First-principles data

Compound	Symmetry	System	Functional	Volume [Å³/atom]
Sn3S5Se	P3m1	-	PET-MAD-S 1.6+D3(BJ) (machine-learned potential)	23.4
CoAg2Cu	No. 187	-0.5% equibiaxial strain in (0001)	EAM (force field)	14.5